Simulation summary

LuAlO3 [Pnma], (121) surface / r2SCAN / surface energy 1.74 J/m²